amorphous form of InGaZnO4, O atom (neighbours Ga at 1.92 Å (which has 5 O), In at 2.18 Å (4 O), In at 2.35 Å (6 O), In at 2.36 Å (6 O); 4.12 Å from the defect) at an O vacancy with one H 2.5 Å away (charge 0; as H on metal; the missing O was bonded to 2 In and 2 Zn; the metals nearest to the vacant site are In at 2.3 Å, Zn at 2.4 Å, Zn at 2.4 Å, In at 2.8 Å and Zn at 2.9 Å) by LAK on r2SCAN geometries (remark: not checked against measurements; a learned potential made the glass; it may ionize in a larger cell; this form is never the stable one in HSE06) => ¹⁷O isotropic hyperfine coupling constant -127 MHz, principal ¹⁷O HFCC (smallest in magnitude) -117 MHz, ¹⁷O hyperfine principal value (intermediate in magnitude) -118 MHz, ¹⁷O hyperfine tensor eigenvalue of greatest magnitude -145 MHz
amorphous InGaZnO_x (In/Ga/Zn molar ratio 2/3/1), O atom (neighbours Zn at 1.98 Å (which has 4 O), Ga at 2.04 Å (5 O), In at 2.12 Å (5 O), In at 2.25 Å (6 O); 5.03 Å from the defect) at an O vacancy holding one H (charge 0; as H on metal; the missing O was bonded to 1 In and 2 Ga; nearest metals Ga at 1.7 Å, In at 2.2 Å, Ga at 2.4 Å, Ga at 3.4 Å and Ga at 3.8 Å) by HSE06 on r2SCAN geometries (remark: not checked against measurements; a learned potential made the glass; this form is never the stable one in HSE06) => ¹⁷O isotropic hyperfine coupling constant -76.0 MHz, principal ¹⁷O HFCC (smallest in magnitude) -62.0 MHz, ¹⁷O hyperfine principal value (intermediate in magnitude) -62.0 MHz, ¹⁷O hyperfine tensor eigenvalue of greatest magnitude -105 MHz
amorphous InGaZnO_x (In/Ga/Zn molar ratio 4/1/1), O atom (neighbours Ga at 1.85 Å (which has 4 O), Zn at 2.00 Å (5 O), In at 2.24 Å (5 O); 2.35 Å from the defect) at an O vacancy with one H 4.0 Å away (charge 0; as H on metal; the missing O was bonded to 3 In and 1 Ga; the metals nearest to the vacant site are In at 1.8 Å, In at 1.9 Å, In at 2.5 Å, In at 3.3 Å and In at 3.4 Å) by HSE06 on r2SCAN geometries (remark: not checked against measurements; a learned potential made the glass; it may ionize in a larger cell; this form is never the stable one in HSE06) => ¹⁷O isotropic hyperfine coupling constant -62.1 MHz, principal ¹⁷O HFCC (smallest in magnitude) -49.9 MHz, ¹⁷O hyperfine principal value (intermediate in magnitude) -50.3 MHz, ¹⁷O hyperfine tensor eigenvalue of greatest magnitude -86.2 MHz
amorphous form of Ga2O3, O atom (neighbours Ga at 1.85 Å (which has 4 O), Ga at 1.85 Å (4 O), Ga at 1.92 Å (3 O); 3.68 Å from the defect) at an O vacancy holding one H (charge 0; as H on metal; the missing O was bonded to 3 Ga; nearest metals Ga at 1.8 Å, Ga at 2.3 Å, Ga at 2.8 Å, Ga at 3.1 Å and Ga at 3.6 Å) by r2SCAN meta-GGA (remark: not checked against measurements; a learned potential made the glass; this form is never the stable one in HSE06) => ¹⁷O isotropic hyperfine coupling constant -174 MHz, principal ¹⁷O HFCC (smallest in magnitude) -164 MHz, ¹⁷O hyperfine principal value (intermediate in magnitude) -164 MHz, ¹⁷O hyperfine tensor eigenvalue of greatest magnitude -195 MHz
amorphous In-Ga oxide (In:Ga = 1:5), O atom (neighbours Ga at 1.83 Å (which has 4 O), Ga at 1.87 Å (3 O), Ga at 1.95 Å (5 O); 3.24 Å from the defect) at an O vacancy holding one H (charge 0; as H on metal; the missing O was bonded to 3 Ga; nearest metals Ga at 1.9 Å, Ga at 1.9 Å, Ga at 2.5 Å, Ga at 3.3 Å and Ga at 3.5 Å) by HSE06 on r2SCAN geometries (remark: not checked against measurements; a learned potential made the glass; this form is never the stable one in HSE06) => ¹⁷O isotropic hyperfine coupling constant -56.3 MHz, principal ¹⁷O HFCC (smallest in magnitude) -47.5 MHz, ¹⁷O hyperfine principal value (intermediate in magnitude) -47.8 MHz, ¹⁷O hyperfine tensor eigenvalue of greatest magnitude -73.7 MHz
amorphous Ga-Zn-O with Ga:Zn = 2:1, O atom (neighbours Ga at 1.98 Å (which has 4 O), Zn at 2.03 Å (4 O), Zn at 2.09 Å (4 O), Zn at 2.09 Å (4 O); 2.44 Å from the defect) at an O vacancy holding two H (charge +1; as H2; the missing O was bonded to 2 Ga and 2 Zn; nearest metals Ga at 2.2 Å, Ga at 2.3 Å, Zn at 2.3 Å, Zn at 2.4 Å and Zn at 3.4 Å) by r2SCAN meta-GGA (remark: not checked against measurements; a learned potential made the glass; this form is never the stable one in HSE06) => ¹⁷O isotropic hyperfine coupling constant -59.9 MHz, principal ¹⁷O HFCC (smallest in magnitude) -50.9 MHz, ¹⁷O hyperfine principal value (intermediate in magnitude) -50.9 MHz, ¹⁷O hyperfine tensor eigenvalue of greatest magnitude -77.8 MHz
amorphous InGaZnO_x (In/Ga/Zn molar ratio 1/3/6), O atom (neighbours Ga at 1.95 Å (which has 4 O), Zn at 2.02 Å (5 O), Zn at 2.11 Å (4 O), Zn at 2.24 Å (4 O); 1.94 Å from the defect) at an O vacancy holding one H (charge 0; as H on metal; the missing O was bonded to 1 Ga and 3 Zn; nearest metals Zn at 1.5 Å, Ga at 2.0 Å, Zn at 2.5 Å, Ga at 3.1 Å and Zn at 3.1 Å) by LAK on r2SCAN geometries (remark: not checked against measurements; a learned potential made the glass; this form is never the stable one in HSE06) => ¹⁷O isotropic hyperfine coupling constant -78.0 MHz, principal ¹⁷O HFCC (smallest in magnitude) -55.0 MHz, ¹⁷O hyperfine principal value (intermediate in magnitude) -56.0 MHz, ¹⁷O hyperfine tensor eigenvalue of greatest magnitude -123 MHz
amorphous In-Zn oxide (In:Zn = 1:5), O atom (neighbours Zn at 1.98 Å (which has 2 O), Zn at 2.04 Å (4 O), Zn at 2.16 Å (4 O), In at 2.22 Å (5 O), Zn at 2.28 Å (4 O); 3.1 Å from the defect) at an O vacancy holding one H (charge 0; as H on metal; the missing O was bonded to 1 In and 3 Zn; nearest metals Zn at 1.7 Å, Zn at 2.0 Å, Zn at 2.2 Å, In at 2.7 Å and Zn at 3.2 Å) by r2SCAN meta-GGA (remark: not checked against measurements; a learned potential made the glass) => ¹⁷O isotropic hyperfine coupling constant -52.7 MHz, principal ¹⁷O HFCC (smallest in magnitude) -41.6 MHz, ¹⁷O hyperfine principal value (intermediate in magnitude) -41.8 MHz, ¹⁷O hyperfine tensor eigenvalue of greatest magnitude -74.7 MHz